Simulation summary

LAK on r2SCAN geometries gives an O atom (bonded to 1 In, 1 Ga and 2 Zn; 2.79 Å from the defect) at interstitial H (charge -1; as H on metal; nearest metals Zn at 1.7 Å, In at 1.8 Å, In at 2.8 Å, Ga at 3.3 Å and Zn at 3.5 Å) in a-InGaZnO4 cooled at a rate of 3 × 10¹² K/s (remark: such values missed their lab check; a learned potential made the glass; usually not the lowest form at this charge) a C_Q(¹⁷O) of -2.86 MHz.